{"compound": "RhSi", "space_group": "Pnma", "system": "r2SCAN structure, axes b < a < c", "method": "r2SCAN + Boltzmann transport with a constant mean free path", "remark": "not checked against measurements", "transverse orbital magnetoresistance Δρ/ρ (averaged over three axes, with field times mean free path at 100 T nm) [%]": 2.6, "transverse orbital magnetoresistance Δρ/ρ (averaged over three axes, with field times mean free path at 1000 T nm) [%]": 70, "longitudinal orbital magnetoresistance Δρ/ρ (averaged over three axes, with field times mean free path at 100 T nm) [%]": 1.2, "longitudinal orbital magnetoresistance Δρ/ρ (averaged over three axes, with field times mean free path at 1000 T nm) [%]": 28}
{"compound": "dissociation of AsO2F⁻ into AsO2 and F⁻ in the gas phase", "method": "ωB97M-V//ωB97X-D3(BJ)", "remark": "not checked against measurements", "dissociation energy at 0 K [eV]": 3.47}
{"compound": "gas-phase reaction FeCpMe(CO)2 → FeCp(CO)2 + Me", "method": "r2SCAN-D4//PBE0-D3(BJ)", "bond dissociation enthalpy at 298 K [kJ/mol]": 175.2}
{"compound": "surface reaction CH2CH2OH_ads → CH2CHOH_ads + H_ads on single-crystal Ni(111)", "method": "r2SCAN+rVV10//rev-vdW-DF2", "remark": "the same calculation in rev-vdW-DF2 missed its lab check", "activation barrier from the adsorbed reactant [eV]": 0.38}
{"compound": "gas-phase reaction Ag(NEt2) → Ag + NEt2", "method": "a collision-limit estimate on CCSD(T)//PBE0-D3(BJ)", "remark": "not checked against measurements", "log10 of an upper bound on the high-pressure rate constant in s⁻¹ (200 °C)": 1.1, "log10 of an upper bound on the high-pressure rate constant in s⁻¹ (300 °C)": 3.8, "log10 of an upper bound on the high-pressure rate constant in s⁻¹ (400 °C)": 5.6}
{"compound": "O vacancy decorated with 2 H atoms near the amorphous HfO2/amorphous In3GaZn2O8 interface", "system": "0.5 Å into the amorphous In3GaZn2O8 from interface 1", "method": "HSE", "remark": "one site in one model; a lower structure may be missing; the passivant doesn't stay bonded at the defect; a nearby site is lower; a lower state of another sort isn't counted; includes a wider rearrangement of the stack; not checked against measurements", "binding energy (positive if bound) relative to 2 free H atoms (Fermi level at the VBM of amorphous In3GaZn2O8) [eV]": 8.71, "binding energy (positive if bound) relative to 2 free H atoms (Fermi level at mid-gap of amorphous In3GaZn2O8) [eV]": 6.45}
{"compound": "clean Si(001)-(2×1) surface", "system": "reaction SiHCl3(g) → SiCl3* + H* (dissociative adsorption; SiCl3 goes to the Ge atom and H to the Si atom) at the two atoms of one dimer (bare Si and bare Ge), 2.36 nm² cell", "method": "r2SCAN+rVV10", "remark": "not checked against measurements", "adsorption energy before reaction (negative if bound) [eV]": -0.41, "reaction energy (from the separated reactants to the product) [eV]": -2.17}
{"compound": "InCl3⁺ + H2O + 2e⁻ channel in electron ionization of gas-phase InCl3(OH2)", "method": "ωB97M-V//ωB97X-D3(BJ)", "remark": "not checked against measurements", "thermochemical threshold energy at 0 K [eV]": 11.82}
{"compound": "O atom transfer from adsorbed CH3O to the Si-terminated NiSi2(111) surface, leaving CH3*", "method": "harmonic transition-state theory on RPBE//rev-vdW-DF2", "log10 of the forward rate constant in s⁻¹ (200 °C)": -10.4, "log10 of the forward rate constant in s⁻¹ (300 °C)": -6.2, "log10 of the forward rate constant in s⁻¹ (400 °C)": -3.2, "log10 of the backward rate constant in s⁻¹ (300 °C, per site at unit coverages)": -9.1}
{"compound": "amorphous In-Ga-Zn oxide (In:Ga:Zn = 1:3:2)", "system": "O atom (of a hydroxyl; neighbours Ga at 1.99 Å (which has 5 O), Ga at 2.00 Å (4 O), In at 2.44 Å (6 O); H at 0.970 Å; 0.97 Å from the defect) at interstitial H (charge +1; as a hydroxyl; nearest metals Ga at 2.5 Å, Ga at 2.6 Å, In at 2.9 Å, In at 3.3 Å and Zn at 3.5 Å), 1 eV broadening, energy scale calibrated to ZnO's measured peak", "method": "LAK with a full core hole on r2SCAN geometries", "remark": "such values missed their lab check; a learned potential made the glass", "onset of the O K-edge absorption (where the cross-section reaches 0.25 Mb) [eV]": 533.44, "centroid of the O K-edge absorption (over 528 to 548 eV) [eV]": 539.30, "peak energy of the O K-edge absorption (1st of 2 peaks) [eV]": 535.7, "peak energy of the O K-edge absorption (2nd of 2 peaks) [eV]": 546.2}
{"compound": "CH2CH(ads) → CH2(ads) + CH(ads) on C49-TiSi2(021) (Si termination, a < c < b)", "method": "harmonic transition-state theory on optB88-vdW//rev-vdW-DF2", "remark": "the same calculation in rev-vdW-DF2 missed its lab check on barriers; the barrier may be too low, as DFT didn't follow the whole path", "log10 of the forward rate constant in s⁻¹ (200 °C)": 4.3, "log10 of the forward rate constant in s⁻¹ (300 °C)": 5.8, "log10 of the forward rate constant in s⁻¹ (400 °C)": 6.9, "log10 of the backward rate constant in s⁻¹ (300 °C, per site at unit coverages)": 2.5}
{"compound": "gas-phase reaction BMe2(SMe) → BMe2 + SMe", "method": "a collision-limit estimate on ωB97M-V//PBE0-D3(BJ)", "remark": "not checked against measurements", "log10 of an upper bound on the high-pressure rate constant in s⁻¹ (200 °C)": -30.3, "log10 of an upper bound on the high-pressure rate constant in s⁻¹ (300 °C)": -21.7, "log10 of an upper bound on the high-pressure rate constant in s⁻¹ (400 °C)": -15.6}